Relaxed structures from a DFT study of W on In's site in InP (F-43m)

They can include metastable forms and reference structures, such as a clean host or a free molecule. Learned potentials proposed many of the starting structures, and made any amorphous part.

A periodic cell (In127P128W, charge +1, net moment 2 μB), relaxed in HSE06:
256
Lattice="-11.8044 11.8044 11.8044 11.8044 -11.8044 11.8044 11.8044 11.8044 -11.8044" pbc="T T T"
In 11.777 8.863 -8.863
In 8.863 11.778 -8.863
P 7.375 7.375 -7.375
P 13.276 7.4 -7.4
P 10.33 10.331 -7.369
P 7.399 13.277 -7.4
In 5.898 5.898 -5.898
In 11.801 5.913 -5.913
In 8.847 8.847 -5.895
In 5.912 11.801 -5.913
P 7.372 4.423 -4.423
P 13.279 4.436 -4.436
P 4.422 7.372 -4.423
P 10.328 7.377 -4.426
P 7.377 10.328 -4.425
P 4.436 13.279 -4.436
In 11.804 2.957 -2.957
In 17.7 2.957 -2.957
In 14.754 5.905 -2.954
In 2.956 11.805 -2.957
In 5.905 14.754 -2.954
In 2.957 17.7 -2.957
In 5.901 2.946 -2.946
In 2.945 5.901 -2.946
In 8.85 5.899 -2.95
In 5.899 8.85 -2.95
In 11.803 8.852 -2.946
In 8.852 11.803 -2.946
P 7.383 1.476 -1.476
P 13.277 1.478 -1.478
P 19.173 1.473 -1.473
P 4.404 4.404 -1.472
P 10.33 4.427 -1.477
P 16.23 4.427 -1.476
P 1.475 7.383 -1.476
P 7.368 7.368 -1.475
P 13.281 7.377 -1.475
P 4.427 10.33 -1.477
P 10.326 10.326 -1.473
P 1.478 13.277 -1.478
P 7.376 13.281 -1.474
P 4.427 16.23 -1.476
P 1.473 19.174 -1.473
P 1.374 1.374 -1.374
W -0.001 0 0
In 5.917 0 0
In 11.804 0 0
In 17.691 0 0
In 2.94 2.941 0.027
In 8.858 2.952 0.001
In 14.75 2.952 -0.001
In -0.001 5.917 0
In 5.891 5.891 0.003
In 11.804 5.902 0
In 8.847 8.847 -0.001
In 2.952 8.858 0.001
In 0 11.804 0
In 5.902 11.804 0
In 2.952 14.75 -0.001
In -0.001 17.692 0
P 1.374 -1.375 1.375
P -1.375 1.375 1.375
P 7.383 -1.476 1.476
P 13.277 -1.479 1.478
P 19.173 -1.474 1.474
P 4.434 1.473 1.474
P 10.332 1.478 1.478
P 16.225 1.476 1.476
P 1.473 4.435 1.474
P 7.379 4.427 1.476
P 13.279 4.427 1.477
P -1.476 7.383 1.476
P 4.426 7.379 1.476
P 10.327 7.377 1.474
P 1.478 10.332 1.478
P 7.376 10.328 1.474
P -1.479 13.277 1.478
P 4.427 13.279 1.477
P 1.475 16.225 1.476
P -1.474 19.174 1.474
In 5.901 -2.946 2.946
In 2.941 0.026 2.941
In 0.026 2.941 2.941
In 17.707 2.946 2.946
In -2.946 5.901 2.946
In 14.758 5.899 2.95
In 11.806 8.852 2.946
In 8.852 11.806 2.946
In 5.899 14.758 2.95
In 2.946 17.707 2.946
In 11.805 -2.957 2.957
In 17.699 -2.957 2.957
In 8.858 0.001 2.952
In 14.75 -0.002 2.952
In 5.909 2.957 2.957
In 11.804 2.957 2.957
In 2.957 5.909 2.957
In 8.854 5.905 2.953
In 0.001 8.858 2.952
In 5.905 8.854 2.953
In -2.957 11.805 2.957
In 2.956 11.804 2.957
In -0.002 14.75 2.952
In -2.958 17.7 2.957
P 7.372 -4.423 4.423
P 13.279 -4.436 4.436
P 4.404 -1.472 4.404
P 10.33 -1.477 4.427
P 16.229 -1.476 4.427
P 1.473 1.473 4.435
P 7.379 1.476 4.427
P 13.279 1.477 4.428
P -1.473 4.404 4.405
P 4.428 4.429 4.429
P 10.329 4.436 4.436
P 16.236 4.423 4.423
P -4.423 7.372 4.423
P 1.475 7.379 4.427
P 7.381 7.381 4.432
P 13.28 7.377 4.425
P -1.477 10.33 4.428
P 4.436 10.329 4.436
P 10.328 10.328 4.421
P -4.437 13.279 4.436
P 1.476 13.279 4.428
P 7.377 13.28 4.425
P -1.476 16.23 4.427
P 4.423 16.236 4.423
In 5.898 -5.899 5.898
In 11.801 -5.913 5.913
In 8.851 -2.95 5.899
In 14.754 -2.954 5.905
In 2.946 -2.946 5.901
In -0.001 0 5.917
In 5.891 0.003 5.891
In 11.804 0 5.902
In -2.946 2.946 5.901
In 14.758 2.95 5.899
In 2.957 2.957 5.909
In 8.854 2.954 5.905
In -5.899 5.898 5.898
In 0.003 5.891 5.891
In 5.906 5.906 5.906
In 11.807 5.913 5.913
In -2.95 8.851 5.899
In 2.953 8.854 5.905
In 8.858 8.858 5.903
In -5.913 11.801 5.913
In 0 11.804 5.902
In 5.913 11.807 5.913
In -2.954 14.754 5.905
In 2.95 14.758 5.899
P 7.375 -7.376 7.376
P 13.276 -7.4 7.4
P 4.423 -4.423 7.372
P 10.328 -4.426 7.377
P 1.476 -1.476 7.383
P 7.368 -1.475 7.368
P 13.281 -1.475 7.377
P -1.476 1.476 7.383
P 4.427 1.476 7.379
P 10.327 1.474 7.377
P -4.423 4.423 7.372
P 1.475 4.427 7.379
P 7.381 4.432 7.381
P 13.28 4.426 7.377
P -7.376 7.376 7.376
P -1.475 7.368 7.368
P 4.432 7.381 7.381
P 10.332 7.4 7.4
P -4.426 10.328 7.378
P 1.474 10.328 7.377
P 7.4 10.332 7.4
P -7.401 13.276 7.4
P -1.475 13.281 7.377
P 4.425 13.28 7.377
In 8.847 -5.896 8.847
In 8.847 0 8.847
In -5.896 8.847 8.847
In -0.001 8.847 8.847
In 11.777 -8.864 8.864
In 5.899 -2.95 8.851
In 11.803 -2.946 8.852
In 2.952 0.001 8.858
In 11.805 2.946 8.852
In 0.001 2.952 8.858
In 5.905 2.954 8.854
In -2.95 5.899 8.851
In 2.953 5.905 8.854
In 8.858 5.903 8.858
In 5.903 8.858 8.858
In 11.831 8.863 8.863
In -8.864 11.778 8.864
In -2.946 11.803 8.852
In 2.946 11.806 8.852
In 8.863 11.831 8.863
P 10.33 -7.37 10.331
P 7.377 -4.426 10.328
P 4.427 -1.477 10.33
P 10.326 -1.473 10.326
P 1.478 1.478 10.331
P 7.376 1.474 10.327
P -1.477 4.427 10.33
P 4.436 4.436 10.329
P 10.328 4.421 10.328
P -4.426 7.377 10.329
P 1.474 7.377 10.327
P 7.4 7.4 10.332
P -7.37 10.331 10.331
P -1.473 10.326 10.326
P 4.421 10.328 10.328
P 10.429 10.43 10.43
In 8.863 -8.863 11.778
In 5.913 -5.913 11.801
In 2.957 -2.957 11.804
In 8.852 -2.946 11.803
In 0 0 11.804
In 5.902 0 11.804
In 8.852 2.946 11.806
In -2.957 2.957 11.805
In 2.957 2.957 11.804
In -5.913 5.913 11.801
In 0 5.902 11.804
In 5.913 5.913 11.807
In -8.864 8.863 11.778
In -2.946 8.852 11.803
In 2.946 8.852 11.806
In 8.863 8.863 11.831
P 7.399 -7.4 13.277
P 4.436 -4.436 13.279
P 1.478 -1.478 13.277
P 7.376 -1.474 13.281
P -1.479 1.478 13.277
P 4.427 1.477 13.279
P -4.436 4.436 13.279
P 1.476 4.427 13.279
P 7.377 4.425 13.28
P -7.4 7.4 13.277
P -1.475 7.377 13.281
P 4.425 7.377 13.28
In 5.905 -2.954 14.754
In 2.952 -0.002 14.75
In 5.899 2.95 14.758
In -0.002 2.952 14.75
In -2.954 5.905 14.754
In 2.949 5.899 14.758
P 4.426 -1.476 16.23
P 1.475 1.476 16.225
P -1.476 4.427 16.23
P 4.422 4.423 16.237
In 2.957 -2.957 17.7
In 0 0 17.692
In 2.945 2.946 17.708
In -2.957 2.957 17.7
P 1.473 -1.474 19.174
P -1.474 1.473 19.174

A periodic cell (In127P128W, net moment 1 μB), relaxed in HSE06:
256
Lattice="-11.8044 11.8044 11.8044 11.8044 -11.8044 11.8044 11.8044 11.8044 -11.8044" pbc="T T T"
In 11.805 8.88 -8.879
In 8.879 11.806 -8.879
P 7.376 7.376 -7.377
P 13.274 7.397 -7.392
P 10.329 10.329 -7.378
P 7.397 13.274 -7.391
In 5.9 5.9 -5.901
In 11.803 5.913 -5.91
In 8.853 8.854 -5.905
In 5.913 11.803 -5.91
P 7.372 4.423 -4.423
P 13.279 4.433 -4.433
P 4.423 7.372 -4.423
P 10.326 7.378 -4.426
P 7.378 10.326 -4.426
P 4.433 13.279 -4.432
In 11.805 2.955 -2.955
In 17.707 2.951 -2.951
In 8.85 5.9 -2.951
In 14.756 5.903 -2.951
In 5.9 8.85 -2.951
In 2.954 11.805 -2.955
In 5.903 14.756 -2.951
In 2.951 17.708 -2.951
In 11.803 8.853 -2.95
In 8.853 11.804 -2.95
P 7.378 1.474 -1.476
P 13.279 1.477 -1.477
P 4.401 4.402 -1.472
P 10.329 4.427 -1.476
P 16.232 4.426 -1.475
P 1.474 7.378 -1.476
P 7.367 7.368 -1.474
P 13.28 7.377 -1.475
P 4.426 10.329 -1.476
P 10.326 10.326 -1.473
P 1.477 13.279 -1.477
P 7.377 13.28 -1.475
P 4.425 16.232 -1.475
P 1.371 1.372 -1.368
W 0 0 0
In 5.902 0 0
In 11.804 0 0
In 17.706 0 0
In 2.926 2.926 0.015
In 8.853 2.95 -0.001
In 14.755 2.95 0.001
In 0 5.903 0
In 5.887 5.887 0
In 11.804 5.902 0
In 8.847 8.847 -0.001
In 2.95 8.853 -0.001
In 0 11.804 0
In 5.901 11.804 0
In 2.95 14.755 0.001
In 0 17.706 0
P 7.378 -1.474 1.476
P 13.279 -1.477 1.477
P 19.18 -1.473 1.477
P 4.428 1.473 1.477
P 10.329 1.477 1.477
P 16.23 1.474 1.476
P 1.473 4.428 1.477
P 7.377 4.426 1.475
P 13.28 4.427 1.476
P -1.475 7.378 1.476
P 4.425 7.377 1.475
P 10.328 7.377 1.475
P 1.477 10.329 1.477
P 7.377 10.328 1.475
P -1.477 13.279 1.477
P 4.426 13.28 1.476
P 1.474 16.231 1.476
P -1.473 19.18 1.477
In 2.924 -0.001 2.925
In -0.001 2.924 2.925
In 11.805 8.853 2.95
In 8.853 11.805 2.95
In 2.944 17.714 2.95
In 11.805 -2.955 2.955
In 17.707 -2.951 2.952
In 5.895 -2.944 2.95
In 8.853 0.001 2.952
In 14.755 -0.001 2.952
In 17.713 2.944 2.95
In 5.901 2.951 2.951
In 11.803 2.955 2.955
In -2.945 5.895 2.95
In 2.951 5.901 2.951
In 8.853 5.903 2.951
In 14.758 5.9 2.951
In 0 8.853 2.952
In 5.903 8.853 2.951
In -2.955 11.805 2.955
In 2.954 11.803 2.955
In -0.001 14.755 2.952
In 5.9 14.758 2.951
In -2.952 17.707 2.952
P 7.372 -4.423 4.423
P 13.279 -4.433 4.433
P 4.407 -1.47 4.413
P 10.329 -1.476 4.427
P 16.231 -1.477 4.428
P 1.475 1.475 4.427
P 7.377 1.477 4.427
P 13.28 1.476 4.427
P -1.47 4.407 4.413
P 4.428 4.428 4.428
P 10.33 4.433 4.433
P 16.236 4.423 4.423
P -4.423 7.372 4.423
P 1.476 7.377 4.428
P 7.379 7.379 4.429
P 13.282 7.378 4.426
P -1.476 10.329 4.427
P 4.433 10.33 4.433
P 10.33 10.33 4.424
P -4.434 13.279 4.433
P 1.476 13.28 4.427
P 7.378 13.282 4.426
P -1.477 16.232 4.428
P 4.423 16.237 4.423
In 5.9 -5.901 5.901
In 8.851 -2.951 5.901
In 14.755 -2.954 5.904
In 2.948 -2.948 5.902
In 0 0 5.901
In 5.891 0.001 5.894
In 11.804 0 5.902
In -2.948 2.948 5.902
In 2.95 2.951 5.899
In 8.853 2.954 5.904
In 14.758 2.951 5.901
In -5.901 5.901 5.901
In 0.001 5.891 5.894
In 5.904 5.904 5.903
In 11.805 5.913 5.911
In -2.952 8.851 5.901
In 2.953 8.853 5.904
In 8.856 8.856 5.903
In 0 11.804 5.902
In 5.913 11.805 5.91
In -2.954 14.756 5.904
In 2.951 14.758 5.901
P 7.376 -7.377 7.377
P 4.425 -4.425 7.376
P 10.328 -4.427 7.377
P 1.474 -1.474 7.38
P 7.371 -1.475 7.372
P 13.28 -1.475 7.377
P -1.475 1.474 7.38
P 4.426 1.478 7.379
P 10.328 1.475 7.377
P -4.425 4.425 7.376
P 1.478 4.426 7.379
P 7.381 4.432 7.381
P 13.281 4.427 7.377
P -7.377 7.377 7.377
P -1.475 7.371 7.372
P 4.432 7.381 7.381
P 10.334 7.397 7.392
P -4.428 10.328 7.377
P 1.475 10.328 7.377
P 7.397 10.335 7.391
P -1.476 13.28 7.377
P 4.427 13.281 7.377
In 8.849 -0.001 8.85
In -0.001 8.85 8.85
In 11.805 -8.88 8.879
In 8.853 -5.903 8.853
In 14.748 -5.909 8.855
In 5.901 -2.952 8.853
In 11.803 -2.951 8.852
In 2.951 0.001 8.854
In 0 2.951 8.855
In 5.904 2.954 8.853
In 11.805 2.951 8.852
In -2.952 5.901 8.853
In 2.954 5.904 8.853
In 8.86 5.909 8.854
In -5.903 8.853 8.853
In 5.909 8.86 8.854
In 11.804 8.88 8.879
In -8.88 11.806 8.879
In -2.951 11.804 8.852
In 2.951 11.805 8.852
In 8.88 11.803 8.879
In -5.91 14.749 8.854
P 10.331 -7.376 10.328
P 7.378 -4.428 10.329
P 4.427 -1.476 10.329
P 10.327 -1.475 10.327
P 1.478 1.478 10.331
P 7.378 1.476 10.328
P -1.476 4.427 10.329
P 4.437 4.437 10.331
P 10.33 4.426 10.328
P -4.428 7.379 10.329
P 1.475 7.378 10.328
P 7.402 7.403 10.332
P 13.277 7.376 10.328
P -7.376 10.331 10.328
P -1.475 10.327 10.327
P 4.426 10.33 10.328
P 7.376 13.277 10.328
P 10.432 10.433 10.436
In 8.878 -8.878 11.79
In 5.917 -5.917 11.805
In 2.957 -2.957 11.805
In 8.854 -2.951 11.805
In 0 0 11.804
In 5.903 0 11.804
In -2.957 2.957 11.805
In 2.957 2.957 11.804
In 8.854 2.951 11.804
In -5.917 5.917 11.805
In 0 5.903 11.804
In 5.917 5.917 11.804
In -8.878 8.878 11.79
In -2.951 8.854 11.805
In 2.951 8.854 11.804
In 8.878 8.878 11.819
P 10.432 -10.432 13.173
P -10.433 10.433 13.173
P 7.402 -7.403 13.277
P 4.436 -4.437 13.278
P 1.478 -1.478 13.278
P 7.378 -1.476 13.281
P -1.479 1.478 13.278
P 4.427 1.476 13.279
P -4.437 4.437 13.278
P 1.476 4.427 13.279
P 7.379 4.428 13.28
P -7.403 7.403 13.277
P -1.476 7.378 13.281
P 4.427 7.379 13.28
In 5.904 -2.954 14.756
In 2.951 -0.001 14.754
In -0.001 2.951 14.754
In 5.901 2.952 14.756
In -2.954 5.904 14.755
In 2.951 5.901 14.756
P 4.426 -1.478 16.23
P 1.474 1.474 16.229
P -1.478 4.426 16.23
P 4.425 4.425 16.233
In 2.95 -2.951 17.709
In 0 0 17.708
In 5.891 -0.001 17.715
In 2.948 2.948 17.707
In -2.951 2.95 17.709
In -0.001 5.891 17.715
P 1.475 -1.475 19.182
P -1.476 1.475 19.182
P 4.407 1.47 19.196
P 1.469 4.407 19.196

A periodic cell (In127P128W, charge +1, net moment 2 μB), relaxed in DD-r2SCAN (10.3% exact exchange):
256
Lattice="-11.784 11.784 11.784 11.784 -11.784 11.784 11.784 11.784 -11.784" pbc="T T T"
In 11.759 8.848 -8.848
In 8.847 11.759 -8.848
P 7.363 7.363 -7.363
P 13.254 7.387 -7.387
P 10.313 10.313 -7.357
P 7.386 13.254 -7.387
In 5.888 5.889 -5.889
In 11.78 5.903 -5.903
In 8.832 8.832 -5.886
In 5.902 11.781 -5.903
P 7.359 4.416 -4.416
P 13.256 4.428 -4.428
P 4.415 7.36 -4.416
P 10.31 7.365 -4.418
P 7.364 10.311 -4.418
P 4.428 13.257 -4.428
In 11.784 2.952 -2.952
In 17.669 2.952 -2.951
In 2.951 11.784 -2.952
In 2.951 17.67 -2.951
In 5.891 2.941 -2.941
In 2.941 5.892 -2.941
In 8.835 5.889 -2.945
In 14.728 5.895 -2.948
In 5.889 8.836 -2.945
In 11.782 8.837 -2.941
In 8.836 11.783 -2.941
In 5.894 14.729 -2.948
P 7.37 1.473 -1.473
P 13.254 1.476 -1.476
P 19.141 1.471 -1.471
P 4.396 4.397 -1.47
P 10.312 4.42 -1.474
P 16.201 4.419 -1.473
P 1.473 7.37 -1.473
P 7.355 7.356 -1.472
P 13.258 7.364 -1.472
P 4.419 10.312 -1.474
P 10.308 10.308 -1.47
P 1.475 13.254 -1.476
P 7.363 13.258 -1.472
P 4.418 16.202 -1.473
P 1.47 19.141 -1.471
P 1.372 1.373 -1.373
W -0.001 0 0
In 5.906 0 0
In 11.783 0 0
In 17.661 0 0
In 2.936 2.936 0.025
In 8.842 2.947 0.001
In 14.724 2.947 -0.001
In -0.001 5.907 0
In 5.881 5.881 0.003
In 11.783 5.892 0
In 2.947 8.843 0.001
In 8.832 8.832 0
In -0.001 11.784 0
In 5.891 11.784 0
In 2.947 14.725 -0.001
In -0.001 17.661 0
P 1.372 -1.373 1.373
P -1.373 1.373 1.373
P 7.37 -1.473 1.473
P 13.254 -1.476 1.476
P 19.141 -1.471 1.471
P 4.426 1.471 1.471
P 10.313 1.476 1.476
P 16.197 1.473 1.474
P 1.47 4.427 1.471
P 7.365 4.419 1.473
P 13.255 4.42 1.474
P -1.474 7.37 1.474
P 4.418 7.366 1.473
P 10.309 7.364 1.472
P 1.475 10.314 1.476
P 7.363 10.31 1.472
P -1.476 13.254 1.476
P 4.419 13.256 1.474
P 1.473 16.198 1.474
P -1.471 19.141 1.471
In 5.891 -2.941 2.941
In 2.936 0.025 2.936
In 8.842 0.001 2.947
In 14.724 -0.001 2.947
In 0.024 2.936 2.936
In 17.676 2.941 2.941
In -2.942 5.892 2.941
In 8.838 5.895 2.948
In 14.732 5.889 2.945
In 0.001 8.843 2.947
In 5.894 8.839 2.948
In 11.785 8.837 2.941
In 8.836 11.785 2.941
In -0.002 14.725 2.947
In 5.889 14.732 2.945
In 2.941 17.676 2.941
In 11.784 -2.952 2.952
In 17.669 -2.952 2.952
In 5.898 2.952 2.952
In 11.783 2.952 2.952
In 2.951 5.898 2.952
In -2.952 11.784 2.952
In 2.951 11.784 2.952
In -2.952 17.67 2.952
P 7.359 -4.416 4.416
P 13.256 -4.428 4.429
P 4.396 -1.47 4.397
P 10.312 -1.474 4.42
P 16.201 -1.473 4.419
P 1.47 1.471 4.427
P 7.365 1.473 4.419
P 13.255 1.474 4.42
P -1.471 4.397 4.397
P 4.42 4.421 4.421
P 10.311 4.428 4.429
P 16.207 4.416 4.416
P -4.416 7.36 4.416
P 1.473 7.366 4.419
P 7.368 7.368 4.424
P 13.256 7.365 4.418
P -1.475 10.312 4.42
P 4.428 10.311 4.429
P 10.31 10.311 4.414
P -4.429 13.257 4.429
P 1.474 13.256 4.42
P 7.364 13.257 4.418
P -1.474 16.202 4.419
P 4.415 16.208 4.416
In 5.888 -5.889 5.889
In 11.78 -5.903 5.903
In 2.941 -2.941 5.892
In 8.835 -2.945 5.889
In 14.728 -2.948 5.895
In -0.001 0 5.907
In 5.881 0.003 5.881
In 11.783 0 5.892
In -2.942 2.941 5.892
In 8.838 2.948 5.895
In 14.732 2.945 5.889
In 2.951 2.951 5.898
In -5.889 5.889 5.889
In 0.002 5.881 5.881
In 5.895 5.895 5.895
In 11.786 5.903 5.903
In -2.945 8.836 5.889
In 2.948 8.839 5.895
In 8.842 8.843 5.892
In -5.903 11.781 5.903
In -0.001 11.784 5.892
In 5.902 11.787 5.903
In -2.949 14.729 5.895
In 2.944 14.732 5.889
P 7.363 -7.363 7.363
P 13.254 -7.387 7.387
P 4.415 -4.416 7.36
P 10.31 -4.418 7.365
P 1.473 -1.473 7.371
P 7.355 -1.473 7.356
P 13.258 -1.472 7.364
P -1.474 1.473 7.371
P 4.418 1.473 7.366
P 10.309 1.472 7.364
P -4.416 4.416 7.36
P 1.473 4.419 7.366
P 7.368 4.424 7.368
P 13.256 4.418 7.365
P -7.364 7.363 7.363
P -1.473 7.356 7.356
P 4.423 7.368 7.368
P 10.313 7.387 7.387
P -4.419 10.311 7.365
P 1.471 10.31 7.364
P 7.386 10.314 7.387
P -7.388 13.254 7.387
P -1.472 13.258 7.364
P 4.417 13.257 7.365
In 11.758 -8.848 8.848
In 8.832 -5.886 8.833
In 5.889 -2.945 8.836
In 11.782 -2.941 8.837
In 2.947 0.001 8.843
In 8.832 0 8.832
In 0.001 2.947 8.843
In 5.894 2.948 8.839
In 11.785 2.941 8.837
In -2.945 5.889 8.836
In 2.948 5.895 8.839
In 8.842 5.892 8.843
In -5.886 8.832 8.833
In -0.001 8.832 8.832
In 5.892 8.843 8.843
In 11.808 8.848 8.848
In -8.848 11.759 8.848
In -2.942 11.783 8.837
In 2.94 11.785 8.837
In 8.847 11.809 8.848
P 10.313 -7.357 10.313
P 7.364 -4.418 10.311
P 4.419 -1.474 10.312
P 10.308 -1.47 10.308
P 1.475 1.476 10.314
P 7.363 1.472 10.31
P -1.475 4.42 10.312
P 4.428 4.428 10.312
P 10.31 4.414 10.311
P -4.419 7.365 10.311
P 1.471 7.364 10.31
P 7.386 7.387 10.314
P -7.358 10.313 10.313
P -1.471 10.308 10.308
P 4.413 10.311 10.311
P 10.411 10.411 10.412
In 8.847 -8.848 11.759
In 5.902 -5.903 11.781
In 2.951 -2.952 11.785
In 8.836 -2.941 11.783
In -0.001 0 11.784
In 5.891 0 11.784
In 8.836 2.941 11.785
In -2.952 2.952 11.785
In 2.951 2.952 11.784
In -5.903 5.903 11.781
In -0.001 5.892 11.784
In 5.902 5.903 11.787
In -8.848 8.848 11.759
In -2.942 8.837 11.783
In 2.94 8.837 11.785
In 8.847 8.848 11.809
P 7.386 -7.387 13.255
P 4.428 -4.428 13.257
P 1.475 -1.476 13.254
P 7.363 -1.472 13.258
P -1.476 1.476 13.254
P 4.419 1.474 13.256
P -4.429 4.428 13.257
P 1.474 4.42 13.256
P 7.364 4.418 13.257
P -7.388 7.387 13.254
P -1.472 7.364 13.258
P 4.417 7.365 13.257
In 5.894 -2.948 14.729
In 2.947 -0.001 14.725
In -0.002 2.947 14.725
In 5.889 2.945 14.732
In -2.949 5.895 14.729
In 2.944 5.889 14.732
P 4.418 -1.473 16.202
P 1.473 1.473 16.198
P -1.474 4.419 16.202
P 4.415 4.416 16.208
In 2.951 -2.952 17.67
In -0.001 0 17.661
In 2.941 2.941 17.676
In -2.952 2.952 17.67
P 1.47 -1.471 19.142
P -1.471 1.471 19.142
